Calculated properties

HSE06 hybrid DFT gives Cu2GeSe3 [Cmc21] ((010) biaxial strain, ε∥ = -1.5%, ε⊥ = 0) a computed Eg of 1.04 eV. Experimentally, unstrained Cu2GeSe3 (Imm2) has a band gap of 0.8 eV.
non-SCC DFTB+LJ (tight binding) gives C6H12 [P21/c] a computed Eg of 15.00 eV.
HSE06 hybrid DFT gives Pt6CoSi7 [P4/mmm] (remark: without LO-TO splitting) a top zone-centre optical mode of 420 cm-1.
MS-B86bl gives NiFe [P42/mmc] (input space group Pmmm, No. 47) (remark: doubtful: it includes the strain energy of another functional's geometry) a ΔEf of -0.08 eV per atom.
DFT (PBEsol) gives Ga5AlP2Sb4 [C2] (ε_biax = -2.4% in the (001) plane) a cell volume per atom of 24.8 Å³ per atom.
DFT (PBEsol) gives Ba2Na2Te2Se [C2/m] (remark: doubtful) a hole effective mass (harmonic mean over directions) of 0.482 m_0.
SevenNet-l3i5 (machine-learned potential) predicts that Sr2Mg2ZnAu3Ga4 [Cm] has a ΔEf of -0.51 eV per atom.
HSEsol gives V2NbCu3 [P4/mmm] a lowest optical phonon frequency at Γ (imaginary shown as negative) of 101.5 cm-1.